First-principles data

crystal	space group	experiment	theory	result
GeB31CN31	R3m	-	r2SCAN	density 3.66 g/cm³; energy above competing phases 140 meV/atom; cohesive energy 6.69 eV/atom
Ca2Sb2O7 (calcium pyroantimonate)	Imma	-	r2SCAN	density 5.17 g/cm³; energy above competing phases -81 meV/atom; cohesive energy 5.01 eV/atom
Pd5Hg	Cm	-	LDA	density 13.64 g/cm³; energy above competing phases 17 meV/atom; states at Fermi level 1.46 per eV per atom
VNiB3	Cmcm	-	r2SCAN	density 6.02 g/cm³; energy above competing phases -3 meV/atom; cohesive energy 6.15 eV/atom; states at Fermi level 0.37 per eV per atom
Y12MgCo35B24	Cmmm	-	r2SCAN	density 7.24 g/cm³; cohesive energy 5.45 eV/atom; states at Fermi level 0.274 per eV per atom
Ru5H	C2/m	-	r2SCAN	density 11.81 g/cm³; energy above competing phases 72 meV/atom; cohesive energy 5.56 eV/atom; states at Fermi level 0.75 per eV per atom
Zr5TiMo12O47Se	Cm	-	r2SCAN+rVV10	density 4.04 g/cm³; cohesive energy 6.16 eV/atom
Ca2Pb3O8	C2/m	-	r2SCAN	density 6.95 g/cm³; energy above competing phases 19 meV/atom; cohesive energy 4.43 eV/atom
Ga3V5O12	I212121	-	r2SCAN+U	density 5.07 g/cm³; energy above competing phases 14 meV/atom
Cu2W4O11Te2	Cmcm	-	r2SCAN	density 7.12 g/cm³; energy above competing phases 31 meV/atom; cohesive energy 5.78 eV/atom; states at Fermi level 0.20 per eV per atom
ZrIBr2	C2	-	r2SCAN+rVV10	density 4.77 g/cm³; energy above competing phases 37 meV/atom; cohesive energy 3.96 eV/atom
ThMg35B72	Amm2	-	r2SCAN	density 2.91 g/cm³; energy above competing phases 91 meV/atom; cohesive energy 4.85 eV/atom; states at Fermi level 0.23 per eV per atom
Sc2CuSi	I41md	-	r2SCAN+rVV10	density 4.15 g/cm³; cohesive energy 4.92 eV/atom; states at Fermi level 0.558 per eV per atom
Zr15WN16	P-6m2	-	r2SCAN	density 7.73 g/cm³; cohesive energy 7.13 eV/atom; states at Fermi level 0.31 per eV per atom
CsCl-type CoSi	Pm-3m	CoSi (cubic, P213): density 6.6 g/cm³	r2SCAN	density 6.85 g/cm³; energy above competing phases 154 meV/atom; cohesive energy 5.02 eV/atom; states at Fermi level 0.29 per eV per atom
Ba4Te3	R-3m	-	rev-vdW-DF2	density 4.64 g/cm³; energy above competing phases 67 meV/atom; states at Fermi level 0.54 per eV per atom
RbSr2CmSn12O16	P3	-	r2SCAN	density 6.01 g/cm³; energy above competing phases 70 meV/atom; cohesive energy 4.68 eV/atom
Cu12Zn6ZrGe5Se24	C2	-	HSE06	density 5.43 g/cm³; energy above competing phases 26 meV/atom
Ir4Al5	I4/mmm	-	r2SCAN	density 12.20 g/cm³; energy above competing phases 83 meV/atom; cohesive energy 6.06 eV/atom; states at Fermi level 0.35 per eV per atom
FeCo4Ga5	P4/mmm	-	r2SCAN	density 8.93 g/cm³; energy above competing phases 75 meV/atom; cohesive energy 3.92 eV/atom; states at Fermi level 0.23 per eV per atom
CuZrO3 (copper zirconate)	P21/c	-	r2SCAN+U+rVV10	density 6.15 g/cm³; energy above competing phases 113 meV/atom
cubic perovskite barium stannate	-	density 7.238 g/cm³	r2SCAN	density 7.16 g/cm³; energy above competing phases -36 meV/atom; cohesive energy 5.23 eV/atom
Ga2SeS2	P-3m1	-	r2SCAN+rVV10	density 4.37 g/cm³; cohesive energy 3.66 eV/atom
Hg(HF)F2·H2O	C2/m	-	r2SCAN+rVV10	density 5.42 g/cm³; cohesive energy 3.09 eV/atom